scission of surface-bound CH3N(C)CHC into surface-bound CH3NC and CHC on Ni(111) by harmonic transition-state theory on RPBE//rev-vdW-DF2 → log10 of the forward rate constant in s⁻¹ at 200 °C 0.4, log10 of the forward rate constant in s⁻¹ at 300 °C 2.7, log10 of the forward rate constant in s⁻¹ at 400 °C 4.3, log10 of the backward rate constant in site⁻¹ s⁻¹ at 300 °C and unit coverages -0.4
Pd/1H-MoS2 free-standing monolayer with one S2 double vacancy, both S atoms of a column removed (one Pd atom) by r²SCAN+rVV10 (remark: this method missed its lab check) → −ΔE_ads at the most stable site, relative to the free atom 4.32 eV, relative energy of the permeation transition state (reference: isolated atom) -0.49 eV, adsorption energy at the most stable site relative to bulk Pd, negative if more stable than the bulk 0.12 eV, energy relative to bulk Pd at the transition state for passing through 3.95 eV, ΔE_min (ref. adatom on pristine sheet) -1.67 eV, energy relative to an adatom on the pristine sheet at the transition state for passing through 2.16 eV